Q: What does TPSSh give for Sr2ZrPbO6 [Pmna] (remark: doubtful: it includes the strain energy of another functional's geometry)?
A: The relative energy E_rel (reference: C2/m ordering) is 2.816 meV atom⁻¹.

Task: estimate the PET-OMAD-S (machine-learned potential) result for MgZnSe2 [Pmc21].
Answer: bulk modulus 53 GPa

Task: estimate the SCAN result for FeGa2Al6 [P-62m].
Answer: electronic density of states near the Fermi level (within about 0.2 eV) 0.293 states/eV per atom, degree of spin polarisation around EF 2.40 % and maximum local spin moment 0.913 μ_B

Task: estimate the r²SCAN result for Hf3ZrIn2C2 [P-3m1] (P-3m1-type order, 0% pairs of dissimilar atoms).
Answer: ρ_calc 10.30 g/cm³, ⟨dNN⟩ 2.489 Å, a-axis lattice constant 3.322 Å and lattice parameter c 29.70 Å

Q: What does PBEsol give for BaGa4O7 [Pmn21] (+1% biaxial strain in the (001) plane, other dimensions held)?
A: The theoretical Eg (direct) is 2.781 eV.

Q: What does r²SCAN give for Mg2ScN [R-3m]?
A: The modulus of rigidity (Hill average) is 25.70 GPa, the VRH Young's modulus is 67.88 GPa, the elastic modulus C11 is 158.7 GPa, the elastic modulus C12 is 46.61 GPa, the elastic modulus C13 is 21.63 GPa and the elastic modulus C33 is 95.63 GPa.

Task: estimate the PET-OMat-S (machine-learned potential) result for MnFePd2Ni4 [P4/mmm].
Answer: modulus of rigidity (Hill average) 81.64 GPa, VRH Young's modulus 210.8 GPa, elastic modulus C11 237.1 GPa, elastic modulus C12 132.8 GPa, elastic modulus C13 137.1 GPa and elastic modulus C33 226.9 GPa

Task: estimate the HSE06 result for Sn3Cd3SSe5 [P3m1].
Answer: theoretical Eg (direct) 1.287 eV

Q: What does r2SCAN+D4 give for In4AlP3Sb2 [Imm2] (remark: doubtful: it includes the strain energy of another functional's geometry)?
A: The enthalpy of formation is -0.29 eV atom⁻¹.

Task: estimate the TPSS result for L12 TiIr3 [Pm-3m] (P = 6 GPa).
Answer: electronic density of states near the Fermi level (within about 0.2 eV) 0.665 states/eV per atom and average Fermi velocity 4.850 10⁵ m/s

Task: estimate the r²SCAN result for CuInSeS [C2] (P1-type order, 50% pairs of dissimilar atoms).
Answer: volume per atom 22.9 A^3/atom

Task: estimate the mBEEF result for Cd3ZnTe2Se2 [Cm] (P1-type order, 50% pairs of dissimilar atoms) (remark: doubtful: it includes the strain energy of another functional's geometry).
Answer: relative energy E_rel (reference: C2 ordering) 1.261 meV atom⁻¹